{"compound": "matlockite-type strontium chloride fluoride", "method": "r²SCAN", "cohesive energy [eV per atom]": 4.91}